Computed values

According to DFT-r2SCAN, CMoV in P3m1, trigonal has a D(E$_{F}$) of 0.47 per eV per atom.